DFT results

[r²SCAN ΔSCF on r²SCAN+rVV10 geometries] p(2×1)-O/W(110) (0.5 ML, threefold hollow), surface W atom (bonded to H, O and 10 W; 1.2 Å below the adsorbate-free surface's top heavy atom) beside the adsorbed product of the step SiH3(NiPr2) → SiH3* + NiPr2*, θ = 0.88 nm⁻² (remark: its lab check passed, but had no case like this; the product may have lower forms): W 4f7/2 BE (vs. E_F, one-point calibration to experiment) = 31.43 eV, W 4f7/2 binding energy shift relative to the substrate peak = 0.04 eV, W 4f7/2 XPS shift due to initial-state effects, measured from the substrate's own peak = 0.18 eV, W 4f7/2 XPS shift due to final-state effects, measured from the substrate's own peak = -0.14 eV